{"formula": "YMoN3", "sg": "#26", "case": "(110) surface plane, 12.1 Å film", "xc": "PBEsol", "E_vac − E_VBM [eV]": 6.03}
{"formula": "Ti2TaRuAl4", "sg": "Pmm2", "case": "neutral Al vacancy (site 2 of 4), 32-atom cell", "xc": "PBEsol", "N(E) within ~0.4 eV of EF [states/eV per atom]": 0.751}
{"formula": "Ca2GaSi", "sg": "#38", "case": "(010) surface plane, 8.8 Å film", "xc": "r2SCAN", "average nearest-neighbor distance [Å]": 2.763, "slab thickness d between the centres of the outermost atoms [Å]": 6.615, "shortest interatomic contact [Å]": 2.444}
{"formula": "H4CoO2Br2", "sg": "#12", "case": "neutral O_i, 27-atom cell, from the pure elements", "xc": "r2SCAN", "remark": "doubtful: it includes the strain energy of another functional's geometry", "defect formation enthalpy ΔHf [eV]": 0.68}
{"formula": "In4GaP2As3", "sg": "C2", "case": "(100) surface, 9.3 Å film", "xc": "r2SCAN", "E_vac − E_VBM [eV]": 4.67}
{"formula": "NbCo2Te3", "sg": "#11", "xc": "PBEsol+DMFT", "largest persistent d-electron local moment in the paramagnet [μ_B]": 0.902, "max. instantaneous d moment [μ_B]": 1.745}
{"formula": "Mo4Se3Te5", "sg": "#6", "xc": "B3LYP", "computed width of the largest electronic gap close to EF [eV]": 1.735, "computed energy separation between the highest filled and lowest empty states [eV]": 1.735}
{"formula": "CsCl-type ruthenium monosilicide", "sg": "#221", "case": "Sb_Si, 1 in 16", "xc": "SevenNet-l3i5 (machine-learned potential)", "ΔE_sub [eV]": 2.40}
{"formula": "ScHfRuCo", "sg": "#99", "xc": "PBEsol", "N(E) within ~0.4 eV of EF [states/eV per atom]": 0.450, "maximum spin magnetic moment on a single atom [μ_B]": 0.000}
{"formula": "V5Cr4", "sg": "#139", "xc": "PBEsol", "elastic stiffness constant C33 [GPa]": 402.9, "elastic stiffness constant C44 [GPa]": 31.59, "Poisson's ratio νH in the Hill approximation": 0.390, "longitudinal sound velocity vl (polycrystalline) [km s⁻¹]": 6.563, "transverse elastic wave velocity in the polycrystal [km s⁻¹]": 2.788, "elastic-constant Debye temperature TD [K]": 409.3}
{"formula": "W2Mo8Cr", "sg": "#12", "case": "(100) surface plane, 7.6 Å film", "xc": "r2SCAN+rVV10", "E_vac − EF [eV]": 4.34}
{"formula": "hR24-tungsten triboride", "sg": "#166", "case": "C_B, 1 in 24", "xc": "HISS", "N(E) within ~0.4 eV of EF [states/eV per atom]": 0.093}
{"formula": "iron diboride (FeB2)", "sg": "#194", "case": "(10-10) surface plane, 7.2 Å film", "xc": "optPBE-vdW", "E_vac − EF [eV]": 4.78}
{"formula": "Cd2HgTe3", "sg": "Pmn21", "case": "Zn substituting for Cd (site 1 of 2), 1 in 8", "xc": "r2SCANh", "computed width of the largest electronic gap close to EF [eV]": 0.967, "computed energy separation between the highest filled and lowest empty states [eV]": 0.967}
{"formula": "V4C3Si", "sg": "#194", "case": "Ta_V (6-fold site), 12.5% Ta", "xc": "mBEEF", "N(E) within ~0.4 eV of EF [states/eV per atom]": 0.597}
{"formula": "BaLaPd2As2", "sg": "#164", "case": "neutral V_Ba, 24-atom cell, from the pure elements", "xc": "SevenNet-0 (machine-learned potential)", "defect formation enthalpy ΔHf [eV]": 3.24}